DFT results

Q: What does r2SCAN+rVV10 give for two-layer Sr₂FeO₃Br?
A: The work of separation is 0.320 J/m², the shear stiffness is 29.5 GPa/nm and the gap between the layers' outermost nuclei is 2.57 Å.

Q: What does r2SCAN+rVV10 with HSE06 band edges give for the wolframite InNbO₄(110)/cubic Y₂O₃(110) interface?
A: The valence offset (film less substrate) is -0.286 eV and the conduction offset (film less substrate) is -1.10 eV.